LDA predicts that γ-gallium selenide [R3m, no. 160] (remark: doubtful: it includes the strain energy of another functional's geometry) has an energy relative to the P$\bar{6}$m2 phase of -0.85 meV/atom.
PET-MAD-S 1.6+D3(BJ) (machine-learned potential) gives SrPbAsBr [Pmm2, no. 25] a lowest Γ-point phonon frequency excluding acoustic modes (imaginary reported as negative) of -34.29 1/cm.